## TiSnSi2O8 (C2, monoclinic)
r2SCAN results
formation energy per atom: -2.68 eV/atom

## LiCuO (Cmme, orthorhombic)
PBE results
theoretical direct band gap: 1.341 eV